1. tetragonal intermetallic MgVRu2 (P4/mmm): PET-MAD-S 1.6 (machine-learned potential) C44 46.86 GPa, Poisson's ratio (Hill) 0.311, longitudinal sound speed in the polycrystalline material 5.726 km s⁻¹, S-wave velocity of the polycrystalline material 3.001 km s⁻¹, Debye temperature ΘD from the average sound velocity 413.9 K